{"formula": "ZrN", "sg": "P63/mmc", "case": "started as P63/mmc", "xc": "PBEsol", "a [angstrom]": 3.165, "length of lattice vector c [angstrom]": 5.441, "crystal density [g/cm3]": 7.404, "average distance from each atom to its closest neighbor [angstrom]": 2.278, "min. NN distance for Zr [angstrom]": 2.278, "measured": "ZrN (cubic, Fm-3m): density 7.09 g/cm³ (298 K)"}
{"formula": "rhombohedral Al1 Fe1 O3", "sg": "R32", "case": "under 6 GPa", "xc": "PBEsol", "remark": "without LO-TO splitting", "maximum zone-center phonon frequency (no LO-TO splitting) [cm-1]": 696}